Calculated properties

[r2SCAN+rVV10] freestanding rutile-type TiO2 (P42/mnm) nanosheet with (110) faces and a thickness of 6 cation layers, 2×1 cell, bare faces, 2 nitrogen in place of oxygen and 1 oxygen vacancy per 38 Å² cell, dopants in the second cation layer (remark: this method missed its lab check): segregation energy from the film's middle (negative if favorable) = -0.003 eV per N